DFT results

r²SCAN on HSE06 geometries gives the (Cl_{O} + Ga_{Zr}) complex in monoclinic ZrO2 (charge -1, spin 1/2, on the O site with 3 Zr at a mean 2.09 Å, about C1 symmetry, nucleus: Cl with 1 Ga at 2.34 Å and 2 Zr at 2.51 to 2.54 Å, part of the defect, 2.51 Å from the atom with the most spin) (remark: this charge is never the stable one; the isotropic part lacks core polarization; in a test radical the isotropic part was over 25% off the all-electron value) a Fermi contact term for ³⁵Cl of -0.57 MHz and an anisotropic ³⁵Cl hyperfine parameter b (A∥ = a + 2b) of 0.44 MHz.